DFT results

formula & system & method & remark & result \\
\hline
Al vacancy near the heterointerface of Al$_{0.5}$Ga$_{0.5}$N grown pseudomorphically on GaN(0001) & in Al$_{0.5}$Ga$_{0.5}$N, 6.0 Å from interface 2 (GaN (000$\bar{1}$), N face, against Al$_{0.5}$Ga$_{0.5}$N), 4 N neighbours & hybrid DFT (HSE06) & one site in one model; this method missed its lab check & trap energy E$_{T}$ − E$_{v}$ in GaN band-edge reference, vertical transition -1 → -2 2.23 eV; lattice relaxation energy following the vertical -1 → -2 transition 0.60 eV; trap energy E$_{T}$ − E$_{v}$ in GaN band-edge reference, vertical transition -2 → -1 1.06 eV; lattice relaxation energy following the vertical -2 → -1 transition 0.57 eV; mass-weighted structural difference between the equilibrium geometries in charge states -1 and -2 1.5 amu^½ Å \\
an N vacancy near the interface of Si3N4 on GaN(1-100) & 1.6 Å into the GaN from interface 2, at a site bonded to 4 Ga & hybrid DFT (HSE06) & one site in one model; this method missed its lab check; includes rebonding & trap energy E$_{T}$ − E$_{v}$ in GaN band-edge reference, vertical transition +1 → 0 3.64 eV; lattice relaxation energy following the vertical +1 → 0 transition 0.74 eV; trap energy E$_{T}$ − E$_{v}$ in GaN band-edge reference, vertical transition 0 → +1 2.03 eV; lattice relaxation energy following the vertical 0 → +1 transition 0.87 eV; mass-weighted structural difference between the equilibrium geometries in charge states +1 and 0 3.9 amu^½ Å \\
Al vacancy near the heterointerface of Al$_{0.25}$Ga$_{0.75}$N grown pseudomorphically on GaN(0001) & in Al$_{0.25}$Ga$_{0.75}$N, 6.1 Å from interface 2 (GaN (000$\bar{1}$), N face, against Al$_{0.25}$Ga$_{0.75}$N), 4 N neighbours & hybrid DFT (HSE06) & one site in one model; this method missed its lab check; includes rebonding & trap energy E$_{T}$ − E$_{v}$ in GaN band-edge reference, vertical transition -2 → -3 2.84 eV; lattice relaxation energy following the vertical -2 → -3 transition 0.79 eV; trap energy E$_{T}$ − E$_{v}$ in GaN band-edge reference, vertical transition -3 → -2 1.45 eV; lattice relaxation energy following the vertical -3 → -2 transition 0.60 eV; mass-weighted structural difference between the equilibrium geometries in charge states -2 and -3 2.9 amu^½ Å \\